DFT results

r²SCAN gives a phosphorus substitutional on yttrium in rhombohedral YOF a Bader charge of the P atom (defect charge -2) of 0.88 e.

r2SCAN+rVV10 gives interstitial phosphorus in MgZnSe2 [#115] (chemically ordered alloy) a Bader charge of the P atom (defect charge +1) of -0.13 e, a Bader charge of the P atom (defect charge 0) of -0.57 e and a Bader charge of the P atom (defect charge -1) of -1.01 e.